Calculated properties

Calculations on SrIrPt (Imma) with DFT-r2SCAN yield an optical reflectivity R at 450 nm of 59 %, an optical reflectivity R at 550 nm of 63 %, an optical reflectivity R at 633 nm of 69 % and an optical reflectivity R at 650 nm of 69 %.

With DFT-r2SCAN, we obtain for La₄Ni₂Cu₅ (P2/m, No. 10) an optical reflectivity R at 450 nm of 51 %, an optical reflectivity R at 550 nm of 56 %, an optical reflectivity R at 633 nm of 58 % and an optical reflectivity R at 650 nm of 58 %.

Calculations on Hf₃Zn₃N (Fd3̄m, No. 227) with DFT-r2SCAN yield an optical reflectivity R at 450 nm of 44 %, an optical reflectivity R at 550 nm of 49 %, an optical reflectivity R at 633 nm of 53 % and an optical reflectivity R at 650 nm of 53 %.

Calculations on Nb₂Rh₂In (P4/mbm, No. 127) with DFT-r2SCAN yield an optical reflectivity R at 450 nm of 54 %, an optical reflectivity R at 550 nm of 58 %, an optical reflectivity R at 633 nm of 58 % and an optical reflectivity R at 650 nm of 58 %.

Calculations on LaNi₅Si₃ (Cmcm, No. 63) with DFT-r2SCAN yield an optical reflectivity R at 450 nm of 46 %, an optical reflectivity R at 550 nm of 53 %, an optical reflectivity R at 633 nm of 55 % and an optical reflectivity R at 650 nm of 55 %.

Calculations on Pd₃Ag₄Au₄ (Amm2, No. 38) with DFT-r2SCAN yield an optical reflectivity R at 450 nm of 51 %, an optical reflectivity R at 550 nm of 55 %, an optical reflectivity R at 633 nm of 58 % and an optical reflectivity R at 650 nm of 59 %.

Calculations on Ca₂IrPtAl₄ (Amm2, No. 38) with DFT-r2SCAN yield an optical reflectivity R at 450 nm of 43 %, an optical reflectivity R at 550 nm of 48 %, an optical reflectivity R at 633 nm of 63 % and an optical reflectivity R at 650 nm of 64 %.

With DFT-r2SCAN, we obtain for BaAuSn₂ (C2/c, No. 15) an optical reflectivity R at 450 nm of 52 %, an optical reflectivity R at 550 nm of 53 %, an optical reflectivity R at 633 nm of 53 % and an optical reflectivity R at 650 nm of 52 %.

With DFT-r2SCAN, we obtain for Sc₄NiZn₃ (P4/mmm, No. 123) an optical reflectivity R at 450 nm of 43 %, an optical reflectivity R at 550 nm of 42 %, an optical reflectivity R at 633 nm of 45 % and an optical reflectivity R at 650 nm of 46 %.

Calculations on VWRh6 (P-6m2) with DFT-r2SCAN yield an optical reflectivity R at 450 nm of 71 %, an optical reflectivity R at 550 nm of 70 %, an optical reflectivity R at 633 nm of 67 % and an optical reflectivity R at 650 nm of 66 %.

Calculations on LaSnO (P4/nmm, No. 129) with DFT-r2SCAN yield an optical reflectivity R at 450 nm of 54 %, an optical reflectivity R at 550 nm of 44 %, an optical reflectivity R at 633 nm of 50 % and an optical reflectivity R at 650 nm of 52 %.

With DFT-r2SCAN, we obtain for MgRh2Ga (P4/mmm) an optical reflectivity R at 450 nm of 51 %, an optical reflectivity R at 550 nm of 50 %, an optical reflectivity R at 633 nm of 51 % and an optical reflectivity R at 650 nm of 52 %.

Calculations on YRh₂Au (P4/mmm, No. 123) with DFT-r2SCAN yield an optical reflectivity R at 450 nm of 52 %, an optical reflectivity R at 550 nm of 47 %, an optical reflectivity R at 633 nm of 49 % and an optical reflectivity R at 650 nm of 49 %.

Calculations on La2NiSnN (P21/m) with DFT-r2SCAN yield an optical reflectivity R at 450 nm of 37 %, an optical reflectivity R at 550 nm of 38 %, an optical reflectivity R at 633 nm of 42 % and an optical reflectivity R at 650 nm of 43 %.

With DFT-r2SCAN, we obtain for Y₂HfInN (P4/mmm, No. 123) an optical reflectivity R at 450 nm of 52 %, an optical reflectivity R at 550 nm of 54 %, an optical reflectivity R at 633 nm of 53 % and an optical reflectivity R at 650 nm of 53 %.

Calculations on SrAuGa2Ge (Imm2) with DFT-r2SCAN yield an optical reflectivity R at 450 nm of 49 %, an optical reflectivity R at 550 nm of 52 %, an optical reflectivity R at 633 nm of 60 % and an optical reflectivity R at 650 nm of 61 %.

With DFT-r2SCAN, we obtain for Ca₃Au₂Zn₄ (C2/m, No. 12) an optical reflectivity R at 450 nm of 62 %, an optical reflectivity R at 550 nm of 64 %, an optical reflectivity R at 633 nm of 72 % and an optical reflectivity R at 650 nm of 74 %.

Calculations on ScCu₈In₃ (R3m, No. 160) with DFT-r2SCAN yield an optical reflectivity R at 450 nm of 61 %, an optical reflectivity R at 550 nm of 66 %, an optical reflectivity R at 633 nm of 69 % and an optical reflectivity R at 650 nm of 69 %.

Calculations on Pd2Cu3Ga8 (Cmmm) with DFT-r2SCAN yield an optical reflectivity R at 450 nm of 67 %, an optical reflectivity R at 550 nm of 67 %, an optical reflectivity R at 633 nm of 66 % and an optical reflectivity R at 650 nm of 66 %.

Calculations on Pt4GaBi5 (C2/m) with DFT-r2SCAN yield an optical reflectivity R at 450 nm of 56 %, an optical reflectivity R at 550 nm of 60 %, an optical reflectivity R at 633 nm of 61 % and an optical reflectivity R at 650 nm of 62 %.

Calculations on CaMg₂In₄ (I4/mmm, No. 139) with DFT-r2SCAN yield an optical reflectivity R at 450 nm of 71 %, an optical reflectivity R at 550 nm of 70 %, an optical reflectivity R at 633 nm of 69 % and an optical reflectivity R at 650 nm of 68 %.

With DFT-r2SCAN, we obtain for BaPd₂InSn (P4/nmm, No. 129) an optical reflectivity R at 450 nm of 37 %, an optical reflectivity R at 550 nm of 67 %, an optical reflectivity R at 633 nm of 65 % and an optical reflectivity R at 650 nm of 64 %.

Calculations on Hf3Ni20B6 (Fm-3m) with DFT-r2SCAN yield an optical reflectivity R at 450 nm of 47 %, an optical reflectivity R at 550 nm of 56 %, an optical reflectivity R at 633 nm of 58 % and an optical reflectivity R at 650 nm of 59 %.

With DFT-r2SCAN, we obtain for Ni₈ZnGe₂ (Immm, No. 71) an optical reflectivity R at 450 nm of 50 %, an optical reflectivity R at 550 nm of 61 %, an optical reflectivity R at 633 nm of 66 % and an optical reflectivity R at 650 nm of 67 %.

Calculations on Ce₂Ni₅Zn₂ (R3̄m, No. 166) with DFT-r2SCAN yield an optical reflectivity R at 450 nm of 57 %, an optical reflectivity R at 550 nm of 60 %, an optical reflectivity R at 633 nm of 63 % and an optical reflectivity R at 650 nm of 63 %.

Calculations on Fe₅Ga (Cmmm, No. 65) with DFT-r2SCAN yield an optical reflectivity R at 450 nm of 50 %, an optical reflectivity R at 550 nm of 53 %, an optical reflectivity R at 633 nm of 55 % and an optical reflectivity R at 650 nm of 56 %.

With r²SCAN+rVV10, we obtain for Sn₅SbTe₄ (I4/m, No. 87) an optical reflectivity R at 450 nm of 75 %, an optical reflectivity R at 550 nm of 70 %, an optical reflectivity R at 633 nm of 78 % and an optical reflectivity R at 650 nm of 78 %.

Calculations on Sc6IrGe2 (P-62m) with DFT-r2SCAN yield an optical reflectivity R at 450 nm of 42 %, an optical reflectivity R at 550 nm of 42 %, an optical reflectivity R at 633 nm of 41 % and an optical reflectivity R at 650 nm of 42 %.

With DFT-r2SCAN, we obtain for Hf₃Ni₂Au₃ (P6̄2m, No. 189) an optical reflectivity R at 450 nm of 43 %, an optical reflectivity R at 550 nm of 45 %, an optical reflectivity R at 633 nm of 49 % and an optical reflectivity R at 650 nm of 53 %.

With DFT-r2SCAN, we obtain for Nb₁₄InSn (Cmmm, No. 65) an optical reflectivity R at 450 nm of 53 %, an optical reflectivity R at 550 nm of 58 %, an optical reflectivity R at 633 nm of 65 % and an optical reflectivity R at 650 nm of 65 %.

With DFT-r2SCAN, we obtain for V₄AlSiC₂ (P6̄m2, No. 187) an optical reflectivity R at 450 nm of 48 %, an optical reflectivity R at 550 nm of 43 %, an optical reflectivity R at 633 nm of 47 % and an optical reflectivity R at 650 nm of 48 %.

Calculations on DyPdAs (Pnma, No. 62) with DFT-r2SCAN yield an optical reflectivity R at 450 nm of 44 %, an optical reflectivity R at 550 nm of 47 %, an optical reflectivity R at 633 nm of 47 % and an optical reflectivity R at 650 nm of 47 %.